Computed values

crystal	functional	remark	through-plane migration barrier across the sheet from the landing site [eV]
one In atom on free-standing pristine monolayer h-BN, at 4% biaxial tension	RPBE on r2SCAN+rVV10 geometries	not checked against measurements	8.18